With ωB97X-D3(BJ), we obtain for the metathesis reaction ScHBr2 + AlH3 → ScH2Br + AlH2Br in the gas phase a length of the newly formed Sc–H bond in the first product of 1.80 Å, a MBO of the newly formed Sc–H bond in product 1 of 0.96, a first product's Hirshfeld charge on scandium of 0.69 e, a r_Al–Br (new bond in product 2) of 2.25 Å, a BO_Mayer(Al–Br) of the new bond in product 2 of 1.18 and a q_Hirshfeld(Al) in product 2 of 0.49 e.